| crystal | case | theory | remark | result |
|---|---|---|---|---|
| ferroelectric orthorhombic ZrO2 | molybdenum on the zirconium site, Δμi = 0 for all elements, relative to the elemental phases | DFT-HSE06 | a hybrid suits this metal reservoir poorly; not checked against measurements | defect formation energy ΔHD,q (q = -2, EF = EV) 14.55 eV; defect formation energy ΔHD,q (q = -3, EF = EV) 19.76 eV; defect formation energy ΔHD,q (q = -4, EF = EV) 25.05 eV |
| second transition state in the aqueous cleavage of the Si-H bond of SiH(GeH3)F-H (a cluster model of SiGe) by water | 3 further explicit waters, in pure water, associative path; at this point: Si-H breaks and H transfer | B3LYP-D4/C-PCM | - | Si(central)–H(leaving) bond length 1.738 Å; imag. freq. (abs. value) 939 1/cm |
| the aqueous conversion of [Ba(C2O4)(H2O)8] (tricapped trigonal prismatic, singlet, ligand bound by 1 carboxyl O) to [Ba(C2O4)(H2O)5] (capped trigonal prismatic, singlet, ligand bound by 2 carboxyl O) | balanced by liquid water; ligand, in any protonation state: oxalate | LC-ωPBE-D3(BJ)/SMD//B3LYP-D4 with no outer waters | not checked against measurements | ΔG° at 25 °C -26.7 kJ/mol |
| antipolar Pbca HfO2 co-doped with 12.5% Nb on the cation sublattice and 6.25% N on the anion sublattice | cell and ions relaxed to zero stress, single Hf28Nb4O60N4 SQS cell | DFT-PBEsol | not checked against measurements | relative energy with respect to the ferroelectric Pca2_1 phase -2.9 meV per formula unit |
| dissociation of adsorbed CH3O into adsorbed HCHO and H on the Al/Sc-terminated Al3Sc(111) surface | - | harmonic transition-state theory on RPBE//rev-vdW-DF2 | - | log10 of the rate constant of the forward reaction in s⁻¹ at 200 °C -0.9; log10 of the rate constant of the forward reaction in s⁻¹ at 300 °C 1.4; log10 of the rate constant of the forward reaction in s⁻¹ at 400 °C 3.0; log10 kb (s⁻¹ per site, unit coverages) at 300 °C 4.5 |
| anatase TiO2 with 4 Ga for Ti and 2 O vacancies in 8 formula units | lowest arrangement found, stress-free, space group P1 | DD-PBE0 on r2SCAN+rVV10 geometries | not checked against measurements; the anatase cell is probably only metastable; the anatase cell is partly reconstructed | computed bandgap energy 4.87 eV |
| hydroxyl-terminated α-Al2O3(0001) with 15.3 bridging OH groups per nm² | etch step *Al + *OH + HF(g) → *Al-F + H2O(g) (HF turning OH into H2O), 1.37 nm² supercell | r2SCAN+rVV10 | - | zero-point energy correction to the activation barrier, relative to the adsorbed state -0.03 eV; difference in zero-point vibrational energy between the transition state and the separated reactants 0.06 eV; ΔZPE of adsorption before reaction 0.09 eV; ΔZPE of reaction (separated reactants → separated products) -0.02 eV |
| Mo(C6H6)(CO)(ads) → Mo(C6H6)(ads) + CO(ads) on O-covered Mo(110), initial O coverage 8.0 atoms nm⁻² | supercell area of 1.12 nm² | harmonic transition-state theory on r2SCAN+rVV10//rev-vdW-DF2 | the same calculation in rev-vdW-DF2 missed its lab check on clean surfaces' barriers; the layer rearranges into a higher form than its reference, and a lower one may exist; the barrier may be too high, as the path starts above the reactants' lowest state | log10 of the rate constant of the forward reaction in s⁻¹ at 200 °C -0.6; log10 of the rate constant of the forward reaction in s⁻¹ at 300 °C 1.6; log10 of the rate constant of the forward reaction in s⁻¹ at 400 °C 3.2 |